Formula; Space group; Theory; Average volume per atom [Å3/atom]
rhombohedral Mg2TiSiO6; R3, no. 146; SevenNet-0 (machine-learned potential); 9.8